r2SCAN meta-GGA run on BiIn2SbTe6 (space group Pm), biaxially strained by +3% in the (001) plane, cell otherwise fixed finished: computed bandgap = 0.41 eV
PBEsol+U run on Hf2SnTiO8 (space group Cmm2) finished: computed bandgap = 2.45 eV